Calculations on Ti3V2P3 (space group P63/mcm) with r2SCAN yield a resistivity–mean free path product along the worst axis of 25.9 ×10⁻¹⁶ Ω m². With r2SCAN, we obtain for Sc2Fe3Co (space group #166) a nearest-neighbour Fe–Co distance of 2.47 angstrom and a nearest-neighbour Sc–Fe distance of 2.89 angstrom. Calculations on Sr3SF3 (space group #148) with r2SCAN yield a CBM effective mass of 1.70 mₑ. With r2SCAN+rVV10, we obtain for C4H14MoN2S4 (space group P-1) a per-atom electron population of the occupied N(2p) states of 3.9, a normalized first moment of the occupied N 2p projected density of states about the VBM of -8.15 eV, a per-atom electron population of the occupied H(1s) states of 0.6, a normalized first moment of the occupied H 1s projected density of states about the VBM of -6.43 eV, a per-atom electron population of the occupied Mo(4d) states of 4.9 and a normalized first moment of the occupied Mo 4d projected density of states about the VBM of -2.71 eV. With r2SCAN+U, we obtain for RaVSi2O7 (space group #139) an E_above_hull of 0.0 meV per atom, a volumetric mass density of 5.05 g/cm^3 and a ΔH_f (incl. SOC) of -3.058 eV per atom. Calculations on TlSr2SbO6 (space group #14) with r2SCAN yield a valence-band separation E_v1 − E_v2 of 0.00 eV. Calculations on CaNi5P2 (space group #71) with r2SCAN yield an ε″ (interband, 3 eV) of 8.0 and an ε″ (interband, 5 eV) of 5.5. With HSE06, we obtain for TiTa2S6 (space group C2/m) a theoretical VBM–CBM gap of 0.00 eV. With HSE06, we obtain for Sm3Au3Sb4 (space group #220) (remark: 4f levels left out) a theoretical VBM–CBM gap of 0.91 eV. With r2SCAN, we obtain for SrAg3Al (space group #63) a theoretical VBM–CBM gap of 0.00 eV. With r2SCAN, we obtain for ScTiCu4Ga2 (space group #123) an orbital-resolved DOS at E_F for Sc 3d (eV⁻¹ per Sc atom) of 0.41, an orbital-resolved DOS at E_F for Ti 3d (eV⁻¹ per Ti atom) of 0.70, an orbital-resolved DOS at E_F for Cu 3d (eV⁻¹ per Cu atom) of 0.063, an orbital-resolved DOS at E_F for Ga 4s (eV⁻¹ per Ga atom) of 0.014 and an orbital-resolved DOS at E_F for Ga 4p (eV⁻¹ per Ga atom) of 0.16. Calculations on TlAg(SeO3)2 (space group C2/c) with r2SCAN yield a per-atom electron population of the occupied Tl(6s) states of 0.8, a normalized first moment of the occupied Tl 6s projected density of states about the VBM of -6.32 eV, a per-atom electron population of the occupied Tl(6p) states of 0.8, a normalized first moment of the occupied Tl 6p projected density of states about the VBM of -4.48 eV, a per-atom electron population of the occupied Ag(4d) states of 9.9 and a normalized first moment of the occupied Ag 4d projected density of states about the VBM of -1.74 eV.